Calculated properties

PBEsol gives Si: silicon with 1 P added and 3 Si removed, in charge state +1, structure e8015f an energy relative to the starting structure of -0.46 eV.
PBEsol gives SiO2: α-quartz with 3 C added, structure 59b8ef an energy relative to the starting structure of -6.45 eV.
DFT (r2SCAN) predicts that ZrO2: monoclinic ZrO2 with 2 Al and 1 O added, and 2 Zr removed, in charge state −1, structure b21fac has an energy relative to the starting structure of -0.60 eV.
DFT (r2SCAN) gives GaN: GaN with 1 C, 1 Mg and 1 H added, and 1 Ga and 2 N removed, structure a1cdfa an energy relative to the starting structure of -0.59 eV.
PBEsol gives Al2O3: α-Al2O3 with 1 Hf and 1 Mg added, and 3 Al removed, in charge state −1, structure ce3e67 an energy relative to the starting structure of -0.25 eV.
PBEsol gives SiC: 4H-SiC with 3 C added, in charge state +1, structure 603c70 an energy relative to the starting structure of -5.03 eV.
PBEsol predicts that TiN: the TiN(001) surface with 1 Cl and 2 H added, and 1 N removed, structure 9ab77b has an energy relative to the starting structure of -2.21 eV.
PBEsol predicts that Cu: the Cu(111) surface with 1 Cu, 2 O and 1 S added, structure d87a44 has an energy relative to the starting structure of -0.54 eV.